an O vacancy with added N near the interface of orthorhombic Hf0.5Zr0.5O2(100) on amorphous SiO2 (0.3 Å into the orthorhombic Hf0.5Zr0.5O2 from interface 1) was studied in TASK (remark: one site in one model; shallow levels aren't counted; the passivant doesn't stay bonded at the defect; includes a wider rearrangement of the stack), where its equilibrium defect charge state for EF at the orthorhombic Hf0.5Zr0.5O2 VBM equals 4 e and its thermodynamically stable charge state at EF = E_CBM of orthorhombic Hf0.5Zr0.5O2 equals -1 e.